{"compound": "orthorhombic LaCu₂AsP", "space_group": "Fmm2", "method": "PET-OMat-S (machine-learned potential)", "E − E(Cmcm ordering) [meV/atom]": -4.114}
{"compound": "AgNCO", "space_group": "P-1", "method": "rev-vdW-DF2", "E − E(Cmcm ordering) [meV/atom]": 9.031}
{"compound": "tetragonal Rh₃Cu₂Ag₂", "space_group": "I4mm", "method": "r²SCAN+D3(BJ)-ATM", "remark": "doubtful: it includes the strain energy of another functional's geometry", "E − E(Cmcm ordering) [meV/atom]": -23.70}
{"compound": "BaSrIrO4", "space_group": "Cmmm", "method": "DFT-PBEsol", "E − E(Cmcm ordering) [meV/atom]": -7.367}